DFT results

1. the gas-phase dissociation BMe(OH)2⁺ → B(OH)2 + CH3⁺: ωB97M-V//ωB97X-D3(BJ) (remark: not checked against measurements) dissociation energy at 0 K 3.79 eV